Calculated properties

Crystal & Space group & Method & Remark & ΔE$_{f}$ [eV atom⁻¹] \\
\hline
GaScSi$_{2}$O$_{7}$ & C2 & PBEsol & - & -2.84 \\
AlB$_{5}$N$_{4}$P$_{2}$ & P3m1 & PET-MAD-S 1.6 (machine-learned potential) & doubtful: it includes the strain energy of another functional's geometry & -0.26 \\